Simulation summary

berthierite (FeSb₂S₄) in Pnma, orthorhombic
functional: r2SCAN
hole mass (along b): 18 m_e
hole mass (along c): 19 m_e
hole mass (along a): 29 m_e

tetragonal bismuth oxybromide
functional: r2SCAN+rVV10
hole mass (in the ab plane): 0.87 m_e
hole mass (along c): 4.3 m_e